Calculated properties

At the r2SCAN+U level, SrInMoF6 [P-31c] shows a site moments (Mo) of 1.76 μB.
At the r²SCAN level, Sc3Pd [Cmcm] shows a site moments (Pd) of 0.06 μB.
According to r²SCAN, TiNi5Pt6 [C2/m] has a site moments (Ti) of -0.17 μB.
At the r²SCAN level, Rh4PdPt4 [I4/mmm] shows a site moments (Rh) of 0.98 μB, a site moments (Pd) of 0.43 μB and a site moments (Pt) of 0.37 μB.
According to r2SCAN+U, CuHgPuO5 [C2/c] has a site moments (Cu) of -0.68 μB and a site moments (Pu) of 1.81 μB.
According to r2SCAN+U, CuMnGaO4 [P4122] has a site moments (Cu) of -0.35 μB and a site moments (Mn) of 3.13 μB.
According to r²SCAN, NbP3O9 [Cc] has a site moments (Nb) of 1.03 μB.
At the r²SCAN level, YFe4B [P6/mmm] shows a site moments (B) of -0.20 μB.
At the r²SCAN level, Cr3SnS8 [R-3m] shows a site moments (Cr) of 2.50 μB and a site moments (Sn) of 0.05 μB.
At the r²SCAN level, MnNi2Cu [P4/mmm] shows a site moments (Mn) of 3.64 μB, a site moments (Ni) of 0.56 μB and a site moments (Cu) of 0.08 μB.
According to r²SCAN, NaAmNb4O12 [I4/mmm] has a site moments (Am) of 5.68 μB.
According to r²SCAN, AcCuPu2N4 [Cmcm] has a site moments (Cu) of -0.06 μB and a site moments (Pu) of 3.67 μB.
At the r2SCAN+rVV10 level, Ac6MnGe2S14 [P3] shows a site moments (Mn) of 4.39 μB.
According to r2SCAN+U, Ac2ZnFeO6 [C2/m] has a site moments (Zn) of -0.05 μB and a site moments (Fe) of 3.59 μB.
According to r²SCAN, CoNi2 [P21/m] has a site moments (Co) of 1.99 μB.
According to r²SCAN, Zr6FeZn2 [P-62m] has a site moments (Fe) of 1.25 μB.
At the r²SCAN level, KNaRuF6 [P-31c] shows a site moments (Ru) of 1.19 μB.
At the r2SCAN+rVV10 level, Tl6TaCl12 [R-3] shows a site moments (Tl) of 0.03 μB.
At the r²SCAN level, Rh2MnIn [P4/mmm] shows a site moments (Rh) of 0.34 μB, a site moments (Mn) of 4.07 μB and a site moments (In) of -0.03 μB.
At the r2SCAN+rVV10 level, NpHBr5 [C2/c] shows a site moments (Np) of 2.95 μB.
At the r2SCAN+rVV10 level, C10H8Br2Cl2CuN2 [P21/c] shows a site moments (N) of 0.05 μB, a site moments (Cu) of 0.58 μB and a site moments (Cl) of 0.10 μB.
At the r²SCAN level, Tl2Zn3RuF12 [R-3m] shows a site moments (Ru) of 1.19 μB.
At the r²SCAN level, CaLa2NpN4 [Fmm2] shows a site moments (Np) of 2.48 μB.
According to r²SCAN, Ce3AmO8 [R-3m] has a site moments (Am) of 4.82 μB.
According to r²SCAN, Ni4IrPt5 [P4/mmm] has a site moments (Ir) of -0.10 μB.
According to r²SCAN, Na2CuZnF6 [P21/c] has a site moments (Cu) of 0.78 μB.
According to r2SCAN+U, MgGa2VO6 [P1] has a site moments (V) of 0.77 μB.
At the r²SCAN level, RbLiHgF6 [P312] shows a site moments (Hg) of 0.57 μB and a site moments (F) of 0.24 μB.
According to r²SCAN, NiRh5Zn2B2 [P4/mbm] has a site moments (Ni) of 1.00 μB.
According to r2SCAN+rVV10, OsOF5 [Pnma] has a site moments (Os) of 0.36 μB and a site moments (O) of -0.08 μB.
According to r2SCAN+rVV10, Tl2Mn2SnSe6 [C2/m] has a site moments (Mn) of 3.95 μB and a site moments (Sn) of 0.05 μB.
According to r2SCAN+U, Sr2CoRhO6 [C2/m] has a site moments (Co) of 2.90 μB and a site moments (Rh) of 1.04 μB.